Computed values

With GGA-PBE, we obtain for WTiRh<sub>3</sub>Al<sub>7</sub> (P312) a formation enthalpy of -0.4 eV atom⁻¹.
Calculations on 3R-molybdenum diselenide (+1% biaxial strain in the (0001) plane) with GFN1-xTB (tight binding) (remark: doubtful: it relaxed to a cell whose proportions differ from the given one's by over 8%) yield a strain energy of 1.954 meV atom⁻¹ and a mean in-plane stress (negative in compression) of 1.516 GPa.
Calculations on lithium arsenide (Pm-3m) with GGA-PBE yield a K<sub>0</sub> of 36 GPa.
Calculations on zinc metatitanate (Pna2<sub>1</sub>) with HSEsol yield a calculated bandgap energy of 4.5 eV. When ZnTiO3 (R-3) is measured, the band gap is 3.1 eV.
With MACE-MPA-0 (machine-learned potential), we obtain for Al<sub>3</sub>NPAs (Cm) a Hill-averaged shear modulus G<sub>H</sub> of 36.29 GPa, an E<sub>Hill</sub> of 96.50 GPa, an isotropic Poisson ratio (VRH) of 0.330, an empirically predicted hardness H<sub>V</sub> of 5.479 GPa, an isotropic aggregate V<sub>P</sub> of 6.688 km/s and a polycrystalline transverse sound velocity of 3.371 km/s.
With GW (G₀W₀@PBE), we obtain for SnGeO<sub>4</sub> (Cmmm) (+0.5% biaxial strain in the (001) plane) a calculated lowest direct band-gap energy E<sub>dir</sub> of 2.570 eV.
Calculations on Ba<sub>2</sub>SrTi<sub>3</sub>O<sub>9</sub> (P4mm) with GGA-PBE yield an a-axis length of 3.973 Å, a unit-cell edge length c of 12.34 Å, a density ρ of 5.542 g/cm^3, an avg. NN distance r<sub>NN</sub> of 2.085 Å, a d<sub>min</sub>(Sr–first shell) of 2.696 Å and a longest Sr–X distance (X = first-shell neighbor) of 2.909 Å.
Calculations on SnSi7 (Amm2) (at 1.5 GPa) with GGA-PBEsol yield an a-axis length of 3.910 Å, a unit-cell parameter b of 7.840 Å, a unit-cell edge length c of 11.10 Å, a density ρ of 3.079 g/cm^3, an avg. NN distance r<sub>NN</sub> of 2.366 Å and an average distance from the Sn site to its 4 nearest neighbors of 2.505 Å.